Computed values

Sr2Cu2In in Immm by optB86b-vdW -> calculated energy band gap 0.00 eV